Computed values

Task: estimate the HSE06+D3(BJ) result for In on the Pt site (site 1 of 2) in SnPt3Se8 (P-3m1) (1 of 9 replaced).
Answer: density of states within about 0.4 eV of the Fermi level 0.092 states/eV per atom

Q: What does HISS give for a neutral O interstitial defect in MgRuAs (Pnma) (24-atom simulation cell)?
A: The density of states within about 0.4 eV of the Fermi level is 0.294 states/eV per atom.

Task: estimate the DFT-r2SCAN result for the neutral C vacancy (next to 2 Mo, 1 Nb and 3 Ti) in Ti4NbMo3C4 (R3m) (24-atom simulation cell).
Answer: density of states within about 0.4 eV of the Fermi level 0.716 states/eV per atom

Q: What does r2SCAN+rVV10 give for Al on the In site in Ge2BiInTe5 (P3m1) (1 of 4 replaced)?
A: The density of states within about 0.4 eV of the Fermi level is 0.252 states/eV per atom.